crystal  space group  case  method  result
CdZnSi2O6  C2/c  -  SevenNet-0 (machine-learned potential)  softest optical mode frequency at q = 0 (negative if unstable) 61.37 cm-1
GeSi3O8  P3  -2% biaxial strain in the (11-20) plane  DFT (PBEsol)  c 8.580 Å; density 2.510 g/cc; avg. NN distance rNN 1.617 Å; minimum first-shell coordination distance d_min of Ge 1.706 Å; longest Ge bond length in the first coordination shell 1.738 Å; perpendicular strain ε⊥ along the (11-20) normal 0.800 %
GaAlAsP  Cm  -  DFT (PBEsol)  directionally averaged hole effective mass (harmonic mean) 0.225 mₑ
ScCu2InO4  P2/m  -1% biaxial strain in the (001) plane  revPBE  calculated minimum direct band gap 1.195 eV